According to rVV10, A15 V₃Ge [Pm3̄n, no. 223] (-1.5% uniaxial deformation along [001], cell otherwise fixed) has a DOS within ~0.2 eV of EF of 1.542 states/eV per atom, a ΔE vs. the undeformed cell of 2.755 meV/atom and a σ_uniaxial (tensile > 0) of -4.097 GPa. According to DFT (r2SCAN), ordered Ta₀.₅Nb₀.₅PtAu₄ [C2/m, no. 12] has a DOS within ~0.4 eV of EF of 0.640 states/eV per atom.